SevenNet-0 (machine-learned potential) gives ordered Sn$_{0.4}$Ge$_{0.6}$ in C2/m, No. 12 a highest zone-centre vibration of the computed cell of 209.6 cm⁻¹.